First-principles data

## Ba2BiNbO6 [R-3]
an optimally tuned hybrid (PBE-based, with a spin-orbit correction) results
computed optimally tuned hybrid-functional separation between the lowest direct gap and the fundamental gap: 0.03 eV

## Zr3SiO [Cmcm], (010) surface
the study of adsorption in HSE06 (starting from r2SCAN's structures) results
H adsorption energy (HSE06): -1.04 eV

## Co₂Nb₄S₁₃ [C2/m, monoclinic]
r2SCAN+rVV10 results
E_form: -0.85 eV per atom

## Cu₂BeGeS₄ [I4̄, tetragonal]
r2SCANh results
net spin moment: 0.00 μB/atom

## barium triselenide [P4̄2₁m, tetragonal]
r2SCAN results
E_form: -1.24 eV per atom

## Pd7Ge [Fm-3m], (111) surface
the study of adsorption in HSE06+D4 (starting from r2SCAN's structures) results
S* adsorption energy ΔE_ads (hybrid DFT, HSE06+D4): -1.85 eV

## Fe₂AlGe [Fm3̄m, cubic]
r2SCAN results
net spin moment: 0.00 μB/atom

## SnB₂O₃F₂ [P31m, trigonal]
r2SCAN+rVV10, averaged at 300 K results
average hole effective mass: 1.74 m_e

## In₂Al₄O₉ [P3̄c1, trigonal], B in an interstitial position
r2SCAN results
remark: may include the filling of a band
binding energy of a single interstitial B atom: -4.83 eV

## Ti₃V₂Si₃ [P6₃/mcm, hexagonal]
PBEsol results
compression modulus: 172 GPa

## Ag₂Cu₂O₃ [I4₁/amd, tetragonal]
r2SCAN results
density ρ: 7.03 g/cc
energy above the lowest-energy combination of other phases: 6 meV/atom
cohesive energy per atom: 3.64 eV per atom

## Li₃CaAg₂ [C2/m, monoclinic]
r2SCAN results
V/N: 20.2 Å3/atom

## corundum-type Mg₄Ta₂O₉
a calculation of effective masses (r2SCAN on HSE06's structure, without spin-orbit coupling) results
energy separation between the VBM and the opposite-spin valence band edge: 0.00 eV

## Ti₃ON₃ [I4̄3m, cubic], neutral N vacancy, in the nitrogen-rich limit
r2SCAN results
defect formation energy: 2.95 eV

## Sc₅GeS₄ [I4/m, tetragonal]
r2SCAN results
E_form: -1.91 eV per atom

## LiCr(CO₃)₂ [R3̄, rhombohedral]
r2SCAN+U results
E_form: -1.94 eV per atom

## Ba₃CuGa₂ [C2/c, monoclinic]
PBEsol results
V/N: 31.6 Å3/atom

## Pb₂TiO₄ [Pnma, orthorhombic]
r2SCAN+rVV10 results
density ρ: 7.15 g/cc
energy above the lowest-energy combination of other phases: 130 meV/atom
cohesive energy per atom: 5.31 eV per atom

## PtGaSn [F4̄3m, cubic]
r2SCAN results
density ρ: 10.62 g/cc
energy above the lowest-energy combination of other phases: -6 meV/atom
cohesive energy per atom: 4.47 eV per atom
DOS(E_F): 0.30 per eV per atom

## Cd₂Sn₂AsP₃ [C2, monoclinic]
DD-r2SCANH with spin-orbit coupling results
computed band gap E_g: 0.99 eV

## ScRu₂Sb [Fm3̄m, cubic]
r2SCAN+rVV10 results
density ρ: 9.68 g/cc
energy above the lowest-energy combination of other phases: -109 meV/atom
cohesive energy per atom: 5.77 eV per atom
DOS(E_F): 0.04 per eV per atom

## BiCu3Se4 [I-42m]
r2SCAN results
shear modulus: 17 GPa
elastic modulus (E): 47 GPa

## InGa3N4 [Pmn21]
HSE06 with spin-orbit coupling where it matters, averaged at 300 K, over all directions results
average hole effective mass (HSE06): 1.28 m_e

## MoRu₄Ga₃ [I4/mmm, tetragonal]
r2SCAN results
computed band gap E_g: 0.00 eV